Simulation summary

crystal; symmetry; system; functional; remark; result
ordered ZnTe0.2Se0.8; Immm; -; optB86b-vdW; -; density of states within about 0.2 eV of the Fermi energy 0.264 states/eV per atom
YNiAuZn; R3m; +1.5% biaxial strain parallel to (0001); r²SCAN; -; "density of states within about 0.2 eV of the Fermi energy 0.555 states/eV per atom; ⟨vF⟩ 5.535 10⁵ m/s; energy difference ΔE with respect to the unstrained lattice 4.065 meV/atom; mean in-plane stress (negative in compression) 2.259 GPa"
TiVSi2; Pmc21; -; HSE06; -; density of states within about 0.2 eV of the Fermi energy 0.418 states/eV per atom
Mo2Si; I4/mcm; using the Ta2Si cell parameters; optB86b-vdW; -; density of states within about 0.2 eV of the Fermi energy 0.879 states/eV per atom
Ni2In3; P-3m1; -0.8% [11-20] uniaxial strain; r2SCAN+rVV10; -; "density of states within about 0.2 eV of the Fermi energy 0.307 states/eV per atom; energy difference ΔE with respect to the unstrained lattice 0.440 meV/atom; stress along the uniaxial loading direction (positive for tension) -1.051 GPa"
Nb7Cu; P4/mmm; using the Nb7Au cell parameters; r2SCAN+SOC; doubtful: the average over energy may be far from the value at the Fermi level itself, and can even change the other way; density of states within about 0.2 eV of the Fermi energy 1.012 states/eV per atom
MgYNiCu; F-43m; using the MgScNiCu cell parameters; r²SCAN; -; "density of states within about 0.2 eV of the Fermi energy 0.567 states/eV per atom; ⟨vF⟩ 5.970 10⁵ m/s; largest local spin magnetic moment μ_spin 0.000 μB; ħω_p (directional average) 5.869 eV; direction-averaged ρλ 9.005 10⁻¹⁶ Ω m²"
TaCu2Zn3; P4/mmm; -; LDA; -; density of states within about 0.2 eV of the Fermi energy 0.374 states/eV per atom
HfNiCuIn; F-43m; -; optB86b-vdW; -; "density of states within about 0.2 eV of the Fermi energy 0.427 states/eV per atom; ⟨vF⟩ 4.421 10⁵ m/s"
Li3Sn; Fm-3m; at 3 GPa; HSEsol; -; "density of states within about 0.2 eV of the Fermi energy 0.259 states/eV per atom; ⟨vF⟩ 9.930 10⁵ m/s"
AlScZr2; P4mm; -; HSE06; -; "density of states within about 0.2 eV of the Fermi energy 0.743 states/eV per atom; ⟨vF⟩ 3.222 10⁵ m/s"
GdYIr3Ga; R3m; at 8 GPa; r2SCAN+SOC; -; "density of states within about 0.2 eV of the Fermi energy 0.532 states/eV per atom; largest local spin magnetic moment μ_spin 6.794 μB; largest magnitude of the atomic orbital moment μL 0.011 μB"
MgCdPd3Si; R3m; -0.8% uniaxial strain along [1-100]; r2SCAN+rVV10; -; density of states within about 0.2 eV of the Fermi energy 0.196 states/eV per atom
Zr2Ti2PbSb; I4mm; -; PBEsol; -; "density of states within about 0.2 eV of the Fermi energy 0.842 states/eV per atom; isotropic shear modulus μ (Hill approximation) 52.78 GPa; aggregate Young's modulus Y (VRH) 138.0 GPa; c11 154.8 GPa; c12 103.2 GPa; c13 90.71 GPa"
EuGe2-type BaSi2; -; -2.4% [0001] uniaxial strain; WC; -; "density of states within about 0.2 eV of the Fermi energy 0.406 states/eV per atom; ⟨vF⟩ 5.751 10⁵ m/s; energy difference ΔE with respect to the unstrained lattice 2.581 meV/atom; stress along the uniaxial loading direction (positive for tension) -1.471 GPa"
ScCdNi4; F-43m; -; LDA; -; density of states within about 0.2 eV of the Fermi energy 0.643 states/eV per atom
YTiB4; P6/mmm; -; LDA; -; density of states within about 0.2 eV of the Fermi energy 0.258 states/eV per atom
CrMo3Ru2; R-3m; +2.4% biaxial strain in the (11-20) plane; HISS; -; "density of states within about 0.2 eV of the Fermi energy 0.534 states/eV per atom; energy difference ΔE with respect to the unstrained lattice 24.37 meV/atom; mean in-plane stress (negative in compression) 10.91 GPa"
Zr2PtAl3; P3m1; on the lattice of Ti2PtAl3; r2SCAN+SOC; -; density of states within about 0.2 eV of the Fermi energy 0.706 states/eV per atom
Cu2Sn; P4/nmm; -; AM05; -; density of states within about 0.2 eV of the Fermi energy 0.313 states/eV per atom
AuPd5As; P4/mmm; -; SCAN; -; density of states within about 0.2 eV of the Fermi energy 0.449 states/eV per atom
Zr3Co4Zn; R-3m; -; BEEF-vdW; -; "density of states within about 0.2 eV of the Fermi energy 0.451 states/eV per atom; spin polarization around the Fermi energy 55.78 %; largest local spin magnetic moment μ_spin 0.919 μB"
ZrIrCuIn; F-43m; -; optB86b-vdW; -; "density of states within about 0.2 eV of the Fermi energy 0.722 states/eV per atom; ⟨vF⟩ 3.652 10⁵ m/s"
BaZn3; P4/mmm; -; MS-PBEl; -; density of states within about 0.2 eV of the Fermi energy 0.597 states/eV per atom
Ni5GeAl; P4/mmm; -; AM05; -; density of states within about 0.2 eV of the Fermi energy 0.954 states/eV per atom
WPtCu; P-6m2; -; BLYP; -; "density of states within about 0.2 eV of the Fermi energy 0.440 states/eV per atom; ⟨vF⟩ 4.925 10⁵ m/s"
LiCu3; Pm-3m; under +2.4% shear between [110] and [001]; r²SCAN; -; "density of states within about 0.2 eV of the Fermi energy 0.330 states/eV per atom; energy difference ΔE with respect to the unstrained lattice 1.240 meV/atom; shearing stress 1.561 GPa"
In4Se2S; R-3m; at 1.5 GPa; LDA; -; density of states within about 0.2 eV of the Fermi energy 0.408 states/eV per atom
Ru5Ge; P2/m; +2% axial strain along [010] at fixed cross-section; HSE06; -; "density of states within about 0.2 eV of the Fermi energy 0.716 states/eV per atom; energy difference ΔE with respect to the unstrained lattice 7.059 meV/atom; stress along the uniaxial loading direction (positive for tension) 8.253 GPa"
BaSrCuAg; F-43m; -; MS2; -; "density of states within about 0.2 eV of the Fermi energy 0.767 states/eV per atom; ⟨vF⟩ 4.815 10⁵ m/s"
WRu4Al3; I4/mmm; -2.25% [100] uniaxial strain; MS-PBEl; -; density of states within about 0.2 eV of the Fermi energy 0.298 states/eV per atom
LiO8; C2; -; AM05; -; density of states within about 0.2 eV of the Fermi energy 0.296 states/eV per atom